DFT results

1. Ag2Au2SnPbO4 in C2, +1% biaxial strain in the (001) plane, other dimensions held: GGA-PBEsol E(ε) − E(0) 1.364 meV per atom, average in-plane stress (σxx + σyy)/2 (tensile > 0) 1.276 GPa
2. CaPb₂SnTe₄ in P4/mmm, #123, under biaxial strain of -1.2% in the (001) plane: DFT-LDA E(ε) − E(0) 4.079 meV per atom, average in-plane stress (σxx + σyy)/2 (tensile > 0) -1.795 GPa
3. Ni₂CuAl in I4/mmm, #139, (001) biaxial strain, ε∥ = +1%, ε⊥ = 0: PET-OMat-S (machine-learned potential) E(ε) − E(0) 2.551 meV per atom, average in-plane stress (σxx + σyy)/2 (tensile > 0) 3.434 GPa
4. GeSi₅ in Imm2, #44, +1% axial strain in the [001] direction: MACE-MPA-0 (machine-learned potential) E(ε) − E(0) 0.533 meV per atom, uniaxial tensile stress (negative in compression) 0.837 GPa
5. Cs2SrPb2Se4 in C2/m, -1% biaxial strain in the (001) plane: GGA-PBEsol E(ε) − E(0) 0.965 meV per atom, average in-plane stress (σxx + σyy)/2 (tensile > 0) -0.446 GPa
6. AcSBr in P4/nmm, #129, uniaxially strained by +2.4% along [001], zero transverse strain: r²SCAN+SOC E(ε) − E(0) 4.868 meV per atom, uniaxial tensile stress (negative in compression) 1.984 GPa
7. Rb2CaCl2I2 in I4/mmm, +1% biaxial strain in the (001) plane: DFT-LDA E(ε) − E(0) 1.270 meV per atom, average in-plane stress (σxx + σyy)/2 (tensile > 0) 0.567 GPa
8. ordered RbCl₀.₂₅Br₀.₇₅ in Pm-3m, #221, +1.2% axial strain in the [110] direction: r²SCAN E(ε) − E(0) 0.249 meV per atom, uniaxial tensile stress (negative in compression) 0.165 GPa
9. 2H-BaNiO₃ in P6₃/mmc, #194, under biaxial strain of -1.5% in the (10-10) plane: r²SCAN+rVV10 E(ε) − E(0) 4.568 meV per atom, average in-plane stress (σxx + σyy)/2 (tensile > 0) -3.852 GPa
10. InGa₂N₃ in Imm2, #44, under biaxial strain of +1% in the (100) plane: GGA-PBEsol E(ε) − E(0) 2.370 meV per atom, average in-plane stress (σxx + σyy)/2 (tensile > 0) 3.461 GPa
11. AgMnO₂ in C2/m, #12, under biaxial strain of -1% in the (100) plane: PET-OMat-S (machine-learned potential) (remark: not the ground state) E(ε) − E(0) 1.639 meV per atom, average in-plane stress (σxx + σyy)/2 (tensile > 0) -1.857 GPa
12. Y₂AlN₃ in Immm, #71, under biaxial strain of +0.8% in the (010) plane: PET-OMat-S (machine-learned potential) E(ε) − E(0) 1.760 meV per atom, average in-plane stress (σxx + σyy)/2 (tensile > 0) 2.632 GPa